Simulation summary

underdense amorphous InGaZnO4 of density 5.53 g/cm³, O atom (bonded to 1 In, 1 Ga and 1 Zn at 1.85 to 2.10 Å), defect-free, melt-quenched sample 5
functional: LAK on r²SCAN geometries
remark: such values missed their lab check; a learned potential made the glass
quadrupole coupling C_Q of ¹⁷O: 6.43 MHz